DFT results

compound, functional, shortest film–substrate distance [Å], dipole-induced potential shift at the interface [eV]
film of cubic HfIr3(110) on tetragonal magnesium bismuthate (110), r2SCAN+rVV10, 1.99, -2.40
Fm-3m PtIn2(111) on P63/mmc InSe(0001), r2SCAN+rVV10, 3.01, -0.145
"I4/mmm Mn2Au(001) on Pnma BaBr2(100), fit 2", r2SCAN+rVV10, 2.63, 0.294
film of cubic gold(100) on monoclinic Ag2ZnSiO4(010), r2SCAN+rVV10, 2.37, -0.258